crystal & system & theory & remark & result \\
\hline
rutile-structured TiO$_2$ with 1 magnesium substituted for titanium and 2 interstitially incorporated hydrogen per 8 formula units & lowest-energy configuration found, relaxed at zero stress, space group Cm, ideal rutile axes a ≤ b, single domain, clamped, 0 K & DFT-LDA & the same calculation in r2SCAN+rVV10 missed its lab check; undoped rutile TiO2 comes out much too soft & average static dielectric constant 58.7; total (electronic + ionic) dielectric constant along a 44.8; ε$_b$(0) 46.8; static permittivity ε$_c$ 84.6 \\
monoclinic HfO$_2$ (P21/c) containing W substituents at 6.25% of cation sites, with charge neutrality kept by cation vacancies at 3.12% of cation sites & unstressed, disorder represented by a single Hf$_{29}$W$_2$O$_{64}$ quasirandom cell & HSE06 hybrid DFT & - & mean strain-clamped static permittivity, electronic plus ionic 17.8; lowest principal low-frequency permittivity at constant strain, electronic plus ionic 15.7; intermediate principal static dielectric constant (strain-clamped) 18.5; highest principal static k value at fixed strain 19.3 \\
Te-substituted Pca2₁ Hf$_{0.5}$Zr$_{0.5}$O$_2$, 3.12% of cation sites & unstressed, disorder represented by a single Zr$_{16}$Hf$_{15}$TeO$_{64}$ quasirandom cell & DFT-LDA & - & mean strain-clamped static permittivity, electronic plus ionic 23.6; static k value along the long a-axis at fixed strain 21.4; static dielectric constant along b at fixed strain 26.0; static dielectric constant along the polar c axis at fixed strain 23.4 \\
lanthanum-doped Hf$_{0.5}$Zr$_{0.5}$O$_2$, monoclinic P21/c polymorph, 6.25% cation-site substitution, 1.56% of O sites vacant as compensation & film constrained in plane to the (001) net of the polar phase, biaxially strained by +1%, own lowest-energy orientation, alloy modeled by one Hf$_{15}$Zr$_{15}$La$_2$O$_{63}$ SQS & DFT (PBEsol) & not checked against measurements & mean strain-clamped static permittivity, electronic plus ionic 20.9; out-of-plane static permittivity at fixed strain, long axis along the film normal and twofold axis in plane 17.4; average high-frequency dielectric constant ε$_∞$ 5.13; lowest principal low-frequency permittivity at constant strain, electronic plus ionic 17.1; intermediate principal static dielectric constant (strain-clamped) 22.5; highest principal static k value at fixed strain 22.9 \\
P21/c Hf$_{0.5}$Zr$_{0.5}$O$_2$ co-doped with 3.12% Y and 3.12% Ga on the cation sublattice, charge-compensated by vacancies on 1.56% of O sites & unstressed, disorder represented by a single Hf$_{15}$Zr$_{15}$YGaO$_{63}$ quasirandom cell & r2SCAN+rVV10 & - & mean strain-clamped static permittivity, electronic plus ionic 18.5; lowest principal low-frequency permittivity at constant strain, electronic plus ionic 15.8; intermediate principal static dielectric constant (strain-clamped) 19.4; highest principal static k value at fixed strain 20.4 \\
rutile TiO$_2$ codoped with 2 Sc_Ti and 1 Mo_Ti per 8 f.u. & most stable arrangement identified, unstressed, Imm2 (No. 44), ideal rutile frame with a ≤ b, mechanically clamped monodomain at 0 K & DFT-LDA & the same calculation in r2SCAN+rVV10 missed its lab check; the cell is polar, so this may be a frozen ferroelectric's response; undoped rutile TiO2 comes out much too soft & average static dielectric constant 53.7; total (electronic + ionic) dielectric constant along a 52.6; ε$_b$(0) 52.6; static permittivity ε$_c$ 56.0 \\
monoclinic (P21/c) Hf0.5Zr0.5O2 with Y on 12.5% of the cation sites and compensating vacancies on 3.12% of the O sites & stress-free, one quasi-random Hf14Zr14Y4O62 cell & DFT-LDA & - & mean strain-clamped static permittivity, electronic plus ionic 18.0; lowest principal low-frequency permittivity at constant strain, electronic plus ionic 15.6; intermediate principal static dielectric constant (strain-clamped) 18.4; highest principal static k value at fixed strain 20.1 \\
8-formula-unit anatase TiO$_2$ cell containing 1 substitutional Sr_Ti and 2 interstitial H_i & lowest-energy configuration found, relaxed to zero stress, space group P2, parent anatase axes with a ≤ b, single domain at 0 K and constant strain & DFT (PBEsol) & the same calculation in r2SCAN+rVV10 missed its lab check & average static dielectric constant 32.9; total (electronic + ionic) dielectric constant along a 36.8; ε$_b$(0) 36.8; static permittivity ε$_c$ 25.0 \\